With r2SCAN+D3(BJ)-ATM, we obtain for H_O (1-fold site) in α-V2O5 (Pmmn) (H doping level: 5%) a total spin moment per cell of 1 μB and a largest local spin magnetic moment μ_spin of 0.316 μB. With HSE, we obtain for Ga_Sn in Cs2SnCl2At2 (I4/mmm) (1 in every 5 substituted) (remark: doubtful) a total spin moment per cell of 1 μB and a largest local spin magnetic moment μ_spin of 0.289 μB. Calculations on Bi substituting for Sn in HfSnPt2S8 (Cm) (1 in 4) with DFT-LDA yield a total spin moment per cell of 0.958 μB and a largest local spin magnetic moment μ_spin of 0.090 μB. Calculations on Rh substituting for Pd in Ca2PdH4 (I4/mmm) (1 in 5) with r²SCAN yield a total spin moment per cell of 1.001 μB and a largest local spin magnetic moment μ_spin of 0.510 μB. With r²SCAN, we obtain for neutral Ca_i in portlandite CaH2O2 (supercell of 70 atoms) (remark: doubtful: the moment doesn't fit the electron count, so bands are partly filled on this k-mesh) a total spin moment per cell of 0.924 μB and a largest local spin magnetic moment μ_spin of 0.104 μB. With r²SCAN, we obtain for a neutral Zn vacancy (site 1 of 3) in MgZnO2 (Pmm2) (32-atom cell) a total spin moment per cell of 2 μB and a largest local spin magnetic moment μ_spin of 0.407 μB. With HSE, we obtain for Gd_Y (14-fold site) in lanthanum yttrium oxide La2Y2O (P4/mmm) (1 in every 12 substituted) a total spin moment per cell of 7.228 μB and a largest local spin magnetic moment μ_spin of 7.116 μB. With WC, we obtain for neutral V_O (site 3 of 4) in LiFeSiO4 (Pc) (supercell of 28 atoms) a total spin moment per cell of 18 μB and a largest local spin magnetic moment μ_spin of 3.917 μB. With vdW-DF-C09, we obtain for Cl_O in titanium oxide TiO2 (P3_121) (1 in every 18 substituted) a total spin moment per cell of 0.926 μB and a largest local spin magnetic moment μ_spin of 0.270 μB. Calculations on Au substituting for Mo (site 1 of 2) in beta-MgMoO4 (C2/m) (1 in 4) with PBEsol+SOC (remark: doubtful: the moment doesn't fit the electron count, so bands are partly filled on this k-mesh) yield a total spin moment per cell of 2.898 μB, a largest local spin magnetic moment μ_spin of 0.601 μB and a magnitude of the largest atomic orbital magnetic moment of 0.025 μB. Calculations on neutral O_i in cesium palladium cobalt sulfide Cs2Pd2CoS4 (Fmmm) (supercell of 36 atoms) with r2SCAN+rVV10 yield a total spin moment per cell of 4 μB and a largest local spin magnetic moment μ_spin of 1.096 μB. With r²SCAN, we obtain for As_O (4-fold site) in cubic In2Ge2O7 (1 in every 28 substituted) a total spin moment per cell of 1 μB and a largest local spin magnetic moment μ_spin of 0.275 μB. Calculations on neutral V_Cd (next to 4 Se) in Cd2SSe (Pmm2) (supercell of 24 atoms) with GGA-PBEsol (remark: doubtful) yield a total spin moment per cell of 0.320 μB and a largest local spin magnetic moment μ_spin of 0.058 μB. With TASK, we obtain for Ca_Ga in wolframite-type GaTaO4 (1 in every 4 substituted) a total spin moment per cell of 1 μB and a largest local spin magnetic moment μ_spin of 0.168 μB. With mBJ, we obtain for Ge_Al in ScAlO3 perovskite (Ge doping level: 25%) a total spin moment per cell of 1 μB and a largest local spin magnetic moment μ_spin of 0.456 μB. Calculations on Ni substituting for Cd in CdCN2 (R-3m) (1 in 8) with PBEsol+SOC yield a total spin moment per cell of 1.996 μB, a largest local spin magnetic moment μ_spin of 1.428 μB and a magnitude of the largest atomic orbital magnetic moment of 0.144 μB. Calculations on neutral V_Mn in lithium manganese fluoride Li2MnF5 (C2/c) (supercell of 32 atoms) with GGA-PBEsol yield a total spin moment per cell of 3 μB and a largest local spin magnetic moment μ_spin of 2.440 μB. Calculations on a vanadium atom occupying an In lattice site (4-fold site) in intermetallic Pt3In7 (Im-3m) (1 in every 28 substituted) with HSE (remark: doubtful) yield a total spin moment per cell of 3.128 μB. Calculations on Ge_W in 2H-WTe2 (P6_3/mmc) (1 in every 8 substituted) with GGA-PBEsol (remark: doubtful) yield a total spin moment per cell of 0.224 μB and a largest local spin magnetic moment μ_spin of 0.036 μB. With r²SCAN, we obtain for Au_Zn in ilmenite-type ZnSiO3 (1 in every 8 substituted) a total spin moment per cell of 1 μB and a largest local spin magnetic moment μ_spin of 0.505 μB. Calculations on Ga_Mg in magnesium zinc sulfide MgZnS2 (P-4m2) (1 in every 8 substituted) with r2SCAN+D3(BJ)-ATM yield a total spin moment per cell of 0.980 μB and a largest local spin magnetic moment μ_spin of 0.268 μB. With r²SCAN, we obtain for neutral V_O in K2CuPbN6O12 (Fmmm) (supercell of 44 atoms) a total spin moment per cell of 0.000 μB. With HSE06+D3(BJ), we obtain for neutral W_Mo (site 1 of 2) in tungsten molybdenum vanadium sulfide WMo2VS8 (P3m1) (supercell of 36 atoms) a total spin moment per cell of 3.08 μB and a largest local spin magnetic moment μ_spin of 1.165 μB. Calculations on Sn substituting for As in Ca2AsI (P3m1) (11.1% Sn) with r²SCAN yield a total spin moment per cell of 0.999 μB and a largest local spin magnetic moment μ_spin of 0.289 μB. With DFT-LDA, we obtain for In_Sc in scandium manganese sulfide Sc2MnS4 (I4_1/amd) (1 in every 8 substituted) (remark: not the ground state) a total spin moment per cell of 20 μB and a largest local spin magnetic moment μ_spin of 4.323 μB. Calculations on Co_Li in sodium lithium zinc oxide NaLiZnO2 (C2/m) (1 in every 6 substituted) with r²SCAN yield a total spin moment per cell of 2 μB and a largest local spin magnetic moment μ_spin of 2.028 μB. With r²SCAN, we obtain for neutral V_Zn (site 2 of 3) in magnesium zinc oxide MgZn5O6 (P2) (supercell of 24 atoms) a total spin moment per cell of 2 μB and a largest local spin magnetic moment μ_spin of 0.375 μB. With GGA-PBEsol, we obtain for W substituting for Ta in SbTaO4 (Pnna) (1 in 8) (remark: doubtful: the moment doesn't fit the electron count, so bands are partly filled on this k-mesh) a total spin moment per cell of 0.556 μB and a largest local spin magnetic moment μ_spin of 0.212 μB. Calculations on Ir_Ru in calcium ruthenium oxide CaRuO4 (I4_1/amd) (1 in every 8 substituted) with r2SCAN+rVV10 yield a total spin moment per cell of 1 μB and a largest local spin magnetic moment μ_spin of 0.888 μB. With GGA-PBEsol, we obtain for Se_Zn in monoclinic ZnMoO4 (1 in every 4 substituted) (remark: doubtful: the cell isn't fully relaxed) a total spin moment per cell of 0.000 μB and a largest local spin magnetic moment μ_spin of 0.335 μB. With r²SCAN, we obtain for Te_Ta in lanthanum tantalum oxide LaTaO4 (Cmc2_1) (1 in every 4 substituted) a total spin moment per cell of 1 μB and a largest local spin magnetic moment μ_spin of 0.182 μB. With r²SCAN, we obtain for Be substituting for Si (site 2 of 2) in SiO2 (Ibam) (1 in 12) a total spin moment per cell of 2 μB and a largest local spin magnetic moment μ_spin of 0.393 μB.